Computed values

Within HSE06, a Sc dopant on a Hf site (Sc_Hf) (site 1 of 2) in ordered Hf0.75Zr0.25C (P4/mmm) (1 in every 12 substituted) is found to have an average DOS within approximately ±0.4 eV of the Fermi level of 0.127 states/eV per atom.

A neutral Ni-on-Sn antisite in HfRhNiSn (F-43m) (32-atom cell, from the pure elements) was studied in MACE-MPA-0 (machine-learned potential), where its defect formation energy equals 0.70 eV.

A N dopant on an O site (N_O) in Ca3ZnO (R-3m) (1 in every 7 substituted) was studied in r²SCAN, where its ΔE_sub equals 3.53 eV.

Within PET-OMat-S (machine-learned potential), Bi substituting for Te (5-fold site) in FeCr2Te4 (C2/m) (1 in 16) is found to have a ΔE_sub of 0.92 eV.

Within PET-OMAD-S+D3(BJ) (machine-learned potential), KAu (Pm-3m) is found to have a mean atomic volume of 26.2 Å³ per atom.

ordered Sn0.75Ge0.25O (P1) was studied in SevenNet-0 (machine-learned potential) (remark: doubtful: it includes the strain energy of another functional's geometry), where its formation energy from the elements equals -1.30 eV per atom.

LiGaPb2O6 (P-31m) was studied in r²SCAN, where its formation energy from the elements equals -1.29 eV per atom.

Within HSE06, a (110) slab of PtNi2CuAl4 (P4mm) (8.2 Å slab) is found to have a vacuum work function of 4.80 eV.

A N dopant on an O site (N_O) (next to 2 Nb and 1 V) in VNbO4 (P2/c) (1 in every 16 substituted) was studied in r²SCAN, where its net spin magnetic moment per cell equals 7 μ_B and its largest local magnetic moment (spin contribution) equals 1.580 μ_B.

A neutral Sr monovacancy (V_Sr) in SrAg2GaSn (I4mm) (supercell of 25 atoms) was studied in HSE06, where its average DOS within approximately ±0.4 eV of the Fermi level equals 0.394 states/eV per atom.

A (110) slab of LaYAg2 (Fm-3m) (7.8 Å slab) was studied in LDA (remark: doubtful), where its average DOS within approximately ±0.2 eV of the Fermi level equals 1.213 states/eV per atom.

In the lab, BaTiO3 (P4mm) shows a band gap of 3.3 eV (n-type). Within ωB97X, a Sr dopant on a Ba site (Sr_Ba) in tetragonal perovskite BaTiO3 (12.5% Sr doping) is found to have a computed largest energy gap near the Fermi level of 8.350 eV and a computed HOMO-LUMO gap of 8.350 eV.